Computed values

formula  symmetry  system  lab value  functional  remark  result
ordered GaAs0.8Sb0.2  Imm2  (100) facet, 8.1-Å-thick slab  -  PET-OMat-S (machine-learned potential)  -  surface formation energy 0.5 J m-2
ordered In0.8Ga0.2Te  C2/m  (100) facet, 6.2-Å-thick slab  -  r2SCAN  doubtful  N(E) within ~0.2 eV of EF 0.170 states/eV per atom
ordered Au2As0.5P2.5  Cm  -  -  PET-OMat-S (machine-learned potential)  -  GH 28.90 GPa; VRH Young's modulus 77.38 GPa; Γ-point frequency of the computational cell's topmost phonon branch 447.0 cm⁻¹; formation energy referenced to the C2/m phases of Au2P3 and Au2As3 -9.907 meV/atom; Poisson's ratio νH in the Hill approximation 0.339; longitudinal sound speed in the polycrystalline material 3.736 km/s
LiPd4AgAl2 intermetallic  R-3m  -  -  MACE-MPA-0 (machine-learned potential)  -  GH 32.79 GPa; VRH Young's modulus 90.28 GPa; single-crystal elastic constant C11 183.8 GPa; single-crystal elastic constant C12 100.0 GPa; single-crystal elastic constant C13 89.55 GPa; single-crystal elastic constant C33 173.7 GPa
cobalt nickel germanide (CoNiGe2)  Pmn21  (010) facet, 16.0-Å-thick slab  -  RPBE  -  N(E) within ~0.2 eV of EF 0.684 states/eV per atom
ordered BiSb0.5As1.5  Cm  -  -  SevenNet-l3i5 (machine-learned potential)  -  GH 9.73 GPa; VRH Young's modulus 25.99 GPa; Γ-point frequency of the computational cell's topmost phonon branch 199.4 cm⁻¹; formation energy referenced to the C2/m phases of SbAs and BiAs 0.186 meV/atom
rock-salt AgBr  Fm-3m  -  a = 5.76 Å  PBE  -  cell parameter a 5.839 angstrom
stannite CdCu2GeSe4  -  (100) facet, 14.3-Å-thick slab  bulk CdCu2GeSe4 (α, stannite type, I-42m): band gap 1.29 eV  HSE06  -  computed lowest direct band-gap energy E_dir 1.466 eV